formula & space group & functional & result \\
\hline
BiNi$_{2}$SbO$_{6}$ & R3, No. 146 & r²SCAN+U & theoretical band gap 2.87 eV \\
Sc$_{2}$Zn$_{5}$In & Cmcm, No. 63 & DFT-r2SCAN & nearest neighbours (Zn–Zn) 2.46 Å; nearest neighbours (Zn–In) 2.57 Å; nearest neighbours (Sc–Zn) 2.89 Å \\
TiOCl$_{3}$ & P2$_{1}$, No. 4 & r²SCAN+rVV10 & theoretical least direct gap 2.63 eV \\
SrZnAl & C2/m, No. 12 & DFT-r2SCAN & unscreened plasma energy of free electrons 3.91 eV; least unscreened plasma energy over polarisations 3.10 eV; lowest plasmon 11.53 eV; plasmonic quality −ε1/ε2 at 633 nm 0.04; sunlight absorbed by an opaque piece 41 %; daylight through a 10 nm film 22 % \\